DFT results

crystal; space group; system; method; remark; result
Hf5Ir3; P6_3/mcm, no. 193; Au_Ir, x_Au = 16.7%; DFT (LDA); -; density of states N(E) averaged over approximately EF ± 0.4 eV 0.887 states/eV per atom
CrIr3; Pm-3m, no. 221; Pt_Cr, x_Pt = 11.1%; r²SCAN+rVV10; -; "density of states N(E) averaged over approximately EF ± 0.4 eV 0.753 states/eV per atom; spin polarization near EF 25.03 %; total spin magnetic moment of the cell 11.36 Bohr magnetons; largest single-site spin moment (m_max) 2.463 Bohr magnetons"
SrRh6Sb3As; P-6m2, no. 187; -; hybrid DFT (HSE06); -; density of states N(E) averaged over approximately EF ± 0.4 eV 0.352 states/eV per atom
ZrAu2Al; Fm-3m; Nb substituting for Zr, 1 in 8; DFT (r2SCAN); -; density of states N(E) averaged over approximately EF ± 0.4 eV 0.389 states/eV per atom
Ca6ZnGa; I4/mmm; neutral Zn vacancy, 32-atom cell; DFT (r2SCAN); -; density of states N(E) averaged over approximately EF ± 0.4 eV 0.806 states/eV per atom
BaPdAgSb2; P4/nmm, no. 129; -; hybrid DFT (HSE06); -; density of states N(E) averaged over approximately EF ± 0.4 eV 0.327 states/eV per atom
Hf3Zr3C2N4; P3m1, no. 156; v_Zr^0 (site 3 of 3), calculated in a cell of 36 atoms; HISS; -; density of states N(E) averaged over approximately EF ± 0.4 eV 0.187 states/eV per atom
Ti3TaAl4; C2/m, no. 12; Ga_Al (site 1 of 2), 1 out of 16; TM; doubtful: the cell isn't fully relaxed; density of states N(E) averaged over approximately EF ± 0.4 eV 0.730 states/eV per atom